First-principles data

formula  space group  system  theory  result
monoclinic In<sub>6</sub>PAs<sub>5</sub>  Pm, no. 6  -  r²SCAN  formation energy -0.39 eV/atom
monoclinic PtCu<sub>2</sub>  P2<sub>1</sub>/m, no. 11  (001) surface, thickness t = 12.8 Å  PET-OMAD-S (machine-learned potential)  surface energy 1.43 J/m2